a Si dangling bond bonded to two C atoms and one N atom near the interface between nitrided SiO2 and 4H-SiC(11-20) (0.6 Å into the 4H-SiC from interface 1, total charge 0, reaction: Si-H + NH3 → Si-NH2 + H2) was studied in r2SCAN + transition-state theory with a kT/h prefactor (remark: one path at one site in one model; the bonds that change differ from those named; not checked against measurements), where its log₁₀ of the forward reaction rate (s⁻¹) including zero-point energy at 125 °C equals 2.0, its log₁₀ of the forward reaction rate (s⁻¹) including zero-point energy at 400 °C equals 6.7, its log10 of the backward rate constant in s⁻¹, including ZPE correction, at 125 °C equals -9.0 and its log10 of the backward rate constant in s⁻¹, including ZPE correction, at 400 °C equals 0.2.
an O vacancy near the interface of amorphous Al2O3 on one-layer MoS2 (2.1 Å into the amorphous Al2O3 from interface 1, total charge 0, reaction: the O vacancy + H2 → 2 H on its cations) was studied in HISS + transition-state theory with a kT/h prefactor (remark: one path at one site in one model; may include a change elsewhere in the stack; not checked against measurements), where its log₁₀ of the forward reaction rate (s⁻¹) including zero-point energy at 125 °C equals 5.8, its log₁₀ of the forward reaction rate (s⁻¹) including zero-point energy at 400 °C equals 8.9, its log10 of the backward rate constant in s⁻¹, including ZPE correction, at 125 °C equals -8.5 and its log10 of the backward rate constant in s⁻¹, including ZPE correction, at 400 °C equals 0.5.
Within RPBE + transition-state theory with a kT/h prefactor, a Ge•(Si₂Ge) dangling bond near the relaxed Si0.5Ge0.5(001)/SiO2 boundary (0.5 Å into the Si0.5Ge0.5 from interface 2, total charge 0, reaction: Ge-H + H2O → Ge-OH + H2) (remark: one path at one site in one model; not checked against measurements) is found to have a log₁₀ of the forward reaction rate (s⁻¹) including zero-point energy at 125 °C of -11.7 and a log₁₀ of the forward reaction rate (s⁻¹) including zero-point energy at 400 °C of -1.4.
Within HISS + transition-state theory with a kT/h prefactor, Si4O5N2/Si(001) interface with a nearby oxygen vacancy (1.9 Å into the amorphous Si4O5N2 from interface 1, total charge 0, reaction: Si-Si + HF → Si-F + H-Si) (remark: one path at one site in one model; not checked against measurements) is found to have a log₁₀ of the forward reaction rate (s⁻¹) including zero-point energy at 125 °C of 4.1, a log₁₀ of the forward reaction rate (s⁻¹) including zero-point energy at 400 °C of 7.9, a log10 of the backward rate constant in s⁻¹, including ZPE correction, at 125 °C of -16.7 and a log10 of the backward rate constant in s⁻¹, including ZPE correction, at 400 °C of -4.3.
a Si dangling bond (backed by one Ge, one O and one Si) near the interface of HfO2/SiO2 on Si0.5Ge0.5(001) strained to Si (0.7 Å into the Si0.5Ge0.5 from interface 1, the upper (001) face of Si0.5Ge0.5 against SiO2, total charge 0, reaction: among the atoms of Si• + H2S, a step that breaks Ge-Si, Hf-S and S-H and forms Si-H and Si-S) was studied in HSE06 + transition-state theory with a kT/h prefactor (remark: one path at one site in one model; a more direct path may be much lower; not checked against measurements), where its log₁₀ of the forward reaction rate (s⁻¹) including zero-point energy at 125 °C equals -10.6, its log₁₀ of the forward reaction rate (s⁻¹) including zero-point energy at 400 °C equals -0.8, its log10 of the backward rate constant in s⁻¹, including ZPE correction, at 125 °C equals -9.3 and its log10 of the backward rate constant in s⁻¹, including ZPE correction, at 400 °C equals 0.0.
Within r2SCAN+rVV10 + transition-state theory with a kT/h prefactor, a regular Ge-O bond near the GeO2/Ge(001) interface (1.4 Å into the amorphous GeO2 from interface 1, total charge 0, reaction: among the atoms of Ge-O + H2O, a step that breaks Ge-O and O-H and forms Ge-O and O-H) (remark: one path at one site in one model; a more direct path may be much lower; more than one step, with one saddle converged; not checked against measurements) is found to have a log₁₀ of the forward reaction rate (s⁻¹) including zero-point energy at 125 °C of 6.3, a log₁₀ of the forward reaction rate (s⁻¹) including zero-point energy at 400 °C of 9.2, a log10 of the backward rate constant in s⁻¹, including ZPE correction, at 125 °C of 9.3 and a log10 of the backward rate constant in s⁻¹, including ZPE correction, at 400 °C of 11.0.
a threefold-coordinated Si atom with one dangling bond and three Si neighbours, near the interface between HfSiO4 and Si(001) (0.5 Å into the Si from interface 2, the lower (001) face of Si against HfSiO4, total charge 0, reaction: Si-H + HF → Si-F + H2) was studied in RPBE + transition-state theory with a kT/h prefactor (remark: one path at one site in one model; not checked against measurements), where its log₁₀ of the forward reaction rate (s⁻¹) including zero-point energy at 125 °C equals -1.8, its log₁₀ of the forward reaction rate (s⁻¹) including zero-point energy at 400 °C equals 4.4, its log10 of the backward rate constant in s⁻¹, including ZPE correction, at 125 °C equals -9.4 and its log10 of the backward rate constant in s⁻¹, including ZPE correction, at 400 °C equals 0.0.
Within RPBE + transition-state theory with a kT/h prefactor, a (Ga2Al)≡N• dangling bond near the SiO2/polar Al0.25Ga0.75N interfaces (0.8 Å into the Al0.25Ga0.75N from interface 2, the N face, (000-1), of Al0.25Ga0.75N against SiO2, total charge 0, reaction: N-H → bare N + H on a nearby anion) (remark: one path at one site in one model; not checked against measurements) is found to have a log₁₀ of the forward reaction rate (s⁻¹) including zero-point energy at 125 °C of -1.1 and a log₁₀ of the forward reaction rate (s⁻¹) including zero-point energy at 400 °C of 4.9.
Within RPBE + transition-state theory with a kT/h prefactor, a threefold-coordinated Si atom with one dangling bond and three Si neighbours, near the interface between Al2O3 and Si(001) (0.5 Å into the Si from interface 2, the lower (001) face of Si against Al2O3, total charge 0, reaction: Si-H + H′2 → Si-H′ + HH′) (remark: one path at one site in one model; the same calculation in HSE06 missed its lab check) is found to have a log₁₀ of the forward reaction rate (s⁻¹) including zero-point energy at 125 °C of -17.1, a log₁₀ of the forward reaction rate (s⁻¹) including zero-point energy at 400 °C of -4.6, a log10 of the backward rate constant in s⁻¹, including ZPE correction, at 125 °C of -16.0 and a log10 of the backward rate constant in s⁻¹, including ZPE correction, at 400 °C of -3.9.
Within RPBE + transition-state theory with a kT/h prefactor, a regular Si-Si bond near the SiO2/strained-Si0.75Ge0.25(001) interface (lattice-matched in plane to Si) (1.5 Å into the Si0.75Ge0.25 from interface 1, total charge 0, reaction: Si-Si + H2O → Si-OH + H-Si) (remark: one path at one site in one model; a route with other bond changes is lower; HSE06 and r2SCAN have different tops; not checked against measurements) is found to have a log₁₀ of the forward reaction rate (s⁻¹) including zero-point energy at 125 °C of -24.6, a log₁₀ of the forward reaction rate (s⁻¹) including zero-point energy at 400 °C of -9.1, a log10 of the backward rate constant in s⁻¹, including ZPE correction, at 125 °C of -23.8 and a log10 of the backward rate constant in s⁻¹, including ZPE correction, at 400 °C of -8.6.
an N dangling bond bonded to two Si, close to the interface of Si3N4 on (001) Si (1.6 Å into the amorphous Si3N4 from interface 1, total charge 0, reaction: N-H → bare N + H in a nearby bond) was studied in r2SCAN + transition-state theory with a kT/h prefactor (remark: one path at one site in one model; the bonds that change differ from those named; not checked against measurements), where its log₁₀ of the forward reaction rate (s⁻¹) including zero-point energy at 125 °C equals -13.4 and its log₁₀ of the forward reaction rate (s⁻¹) including zero-point energy at 400 °C equals -2.4.
Within HISS + transition-state theory with a kT/h prefactor, an ordinary bond between two As atoms in the near-interface region of Al2O3 on (001)-oriented, As-terminated GaAs (1.5 Å into the GaAs from interface 2, the lower As-terminated (001) face of GaAs against Al2O3, total charge +1, reaction: among the atoms of As-H-As, a step that breaks As-H, As-As and O-Al and forms As-As, As-Al and O-H) (remark: one path at one site in one model; a more direct path may be much lower; an end point may not be fully relaxed; more than one step, with one saddle converged; not checked against measurements) is found to have a log₁₀ of the forward reaction rate (s⁻¹) including zero-point energy at 125 °C of -21.4 and a log₁₀ of the forward reaction rate (s⁻¹) including zero-point energy at 400 °C of -7.1.
Within r2SCAN + transition-state theory with a kT/h prefactor, oxygen vacancy near the interface of (0001)-oriented GaN with HfO2 (0.8 Å into the amorphous HfO2 from interface 1, the Ga face, (0001), of GaN against HfO2, total charge +2, reaction: H in the O vacancy + H on a nearby anion → the vacancy + H2) (remark: one path at one site in one model; may include a change elsewhere in the stack; the reactants have a lower arrangement; not checked against measurements) is found to have a log₁₀ of the forward reaction rate (s⁻¹) including zero-point energy at 125 °C of -1.0 and a log₁₀ of the forward reaction rate (s⁻¹) including zero-point energy at 400 °C of 4.9.
A Si dangling bond (backed by three Si, a model of the Pb1 centre) near the interface of interface between SiO2 and Si(001) (0.6 Å into the Si from interface 2, total charge 0, reaction: Si-H + H2S → Si-SH + H2) was studied in RPBE + transition-state theory with a kT/h prefactor (remark: one path at one site in one model; the reactants have a lower arrangement; not checked against measurements), where its log₁₀ of the forward reaction rate (s⁻¹) including zero-point energy at 125 °C equals -1.2 and its log₁₀ of the forward reaction rate (s⁻¹) including zero-point energy at 400 °C equals 4.8.
Within r2SCAN + transition-state theory with a kT/h prefactor, a Ga dangling bond with two As and one O back-bond near the Al2O3/cation-terminated In0.5Ga0.5As(001) interface (0.5 Å into the In0.5Ga0.5As from interface 1, the upper cation-terminated (001) face of In0.5Ga0.5As against Al2O3, total charge 0, reaction: Ga-H + H2O → Ga-OH + H2) (remark: one path at one site in one model; not checked against measurements) is found to have a log₁₀ of the forward reaction rate (s⁻¹) including zero-point energy at 125 °C of -0.5 and a log₁₀ of the forward reaction rate (s⁻¹) including zero-point energy at 400 °C of 5.2.
Within HSE06 + transition-state theory with a kT/h prefactor, a threefold-coordinated Si atom with one dangling bond and three Si neighbours, near the interface between HfO2 and Si(001) (0.7 Å into the Si from interface 2, the lower (001) face of Si against HfO2, total charge 0, reaction: Si-H + HF → Si-F + H2) (remark: one path at one site in one model; not checked against measurements) is found to have a log₁₀ of the forward reaction rate (s⁻¹) including zero-point energy at 125 °C of -5.8, a log₁₀ of the forward reaction rate (s⁻¹) including zero-point energy at 400 °C of 2.1, a log10 of the backward rate constant in s⁻¹, including ZPE correction, at 125 °C of -16.0 and a log10 of the backward rate constant in s⁻¹, including ZPE correction, at 400 °C of -4.0.
Within r2SCAN+rVV10 + transition-state theory with a kT/h prefactor, V_O near the amorphous-Al2O3/SnO(001) interface (7.6 Å into the SnO from interface 1, total charge 0, reaction: the O vacancy + H2 → 2 H on its cations) (remark: one path at one site in one model; not checked against measurements) is found to have a log₁₀ of the forward reaction rate (s⁻¹) including zero-point energy at 125 °C of 10.1, a log₁₀ of the forward reaction rate (s⁻¹) including zero-point energy at 400 °C of 11.5, a log10 of the backward rate constant in s⁻¹, including ZPE correction, at 125 °C of -0.6 and a log10 of the backward rate constant in s⁻¹, including ZPE correction, at 400 °C of 5.1.
Within HSE06 + transition-state theory with a kT/h prefactor, oxygen vacancy near the interface of (0001)-oriented Al0.25Ga0.75N with Al2O3 (1.1 Å into the amorphous Al2O3 from interface 1, the Ga face, (0001), of Al0.25Ga0.75N against Al2O3, total charge +2, reaction: H in the O vacancy + H on a nearby anion → the vacancy + H2) (remark: one path at one site in one model; the reactants have a lower arrangement; not checked against measurements) is found to have a log₁₀ of the forward reaction rate (s⁻¹) including zero-point energy at 125 °C of 7.6 and a log₁₀ of the forward reaction rate (s⁻¹) including zero-point energy at 400 °C of 10.0.
Within r2SCAN+rVV10 + transition-state theory with a kT/h prefactor, a regular Si-O bond near the interface of orthorhombic Hf0.5Zr0.5O2(100) on amorphous SiO2 (0.1 Å into the amorphous SiO2 from interface 2, total charge 0, reaction: among the atoms of Si-O + H2, a step that breaks Si-O and H-H and forms Zr-O, Si-H and O-H) (remark: one path at one site in one model; a more direct path may be much lower; not checked against measurements) is found to have a log₁₀ of the forward reaction rate (s⁻¹) including zero-point energy at 125 °C of -22.4, a log₁₀ of the forward reaction rate (s⁻¹) including zero-point energy at 400 °C of -7.8, a log10 of the backward rate constant in s⁻¹, including ZPE correction, at 125 °C of 4.1 and a log10 of the backward rate constant in s⁻¹, including ZPE correction, at 400 °C of 7.9.
Within r2SCAN+rVV10 + transition-state theory with a kT/h prefactor, the •Ga≡N3 defect near the interface of SiO2 on polar-face GaN (0.7 Å into the GaN from interface 1, the Ga face, (0001), of GaN against SiO2, total charge 0, reaction: among the atoms of Ga-H + H′2, a step that breaks Ga-O, Ga-H and H-H and forms Ga-H and H-H) (remark: one path at one site in one model; a more direct path may be much lower; not checked against measurements) is found to have a log₁₀ of the forward reaction rate (s⁻¹) including zero-point energy at 125 °C of 2.0 and a log₁₀ of the forward reaction rate (s⁻¹) including zero-point energy at 400 °C of 6.7.
Within HSE06 + transition-state theory with a kT/h prefactor, a silicon dangling bond with O_2Ge back-bonds near the interface of a SiO2 layer on Ge(001) (1.1 Å into the amorphous SiO2 from interface 2, total charge 0, reaction: Si• + HCl → Si-Cl + H) (remark: one path at one site in one model; not checked against measurements) is found to have a log₁₀ of the forward reaction rate (s⁻¹) including zero-point energy at 125 °C of 9.1 and a log₁₀ of the forward reaction rate (s⁻¹) including zero-point energy at 400 °C of 10.9.
a Ge dangling bond (backed by three Ge) near the interface of Al2O3 on Ge(001) (0.7 Å into the Ge from interface 1, the upper (001) face of Ge against Al2O3, total charge 0, reaction: Ge• + NH3 → Ge-NH2 + H) was studied in HISS + transition-state theory with a kT/h prefactor (remark: one path at one site in one model; the bonds that change differ from those named; the released atom ends up bonded, not free; a carrier stays in the bands, so the reacting atoms have another charge; not checked against measurements), where its log₁₀ of the forward reaction rate (s⁻¹) including zero-point energy at 125 °C equals -4.0, its log₁₀ of the forward reaction rate (s⁻¹) including zero-point energy at 400 °C equals 3.1, its log10 of the backward rate constant in s⁻¹, including ZPE correction, at 125 °C equals -8.5 and its log10 of the backward rate constant in s⁻¹, including ZPE correction, at 400 °C equals 0.5.
Within HISS + transition-state theory with a kT/h prefactor, oxygen vacancy near the interface of (0001)-oriented GaN with Al2O3 (1.7 Å into the amorphous Al2O3 from interface 2, the N face, (000-1), of GaN against Al2O3, total charge +1, reaction: H in the O vacancy → the vacancy + H on a nearby anion) (remark: one path at one site in one model; an end point may not be fully relaxed; more than one step, with one saddle converged; not checked against measurements) is found to have a log₁₀ of the forward reaction rate (s⁻¹) including zero-point energy at 125 °C of -27.4 and a log₁₀ of the forward reaction rate (s⁻¹) including zero-point energy at 400 °C of -10.7.
Within HSE06 + transition-state theory with a kT/h prefactor, the oxygen vacancy near the interface between Al2O3 and Ga-terminated GaSb(001) (0.2 Å into the amorphous Al2O3 from interface 1, the upper cation-terminated (001) face of GaSb against Al2O3, total charge +1, reaction: H in the O vacancy → the vacancy + H on a nearby anion) (remark: one path at one site in one model; not checked against measurements) is found to have a log₁₀ of the forward reaction rate (s⁻¹) including zero-point energy at 125 °C of -9.9 and a log₁₀ of the forward reaction rate (s⁻¹) including zero-point energy at 400 °C of -0.4.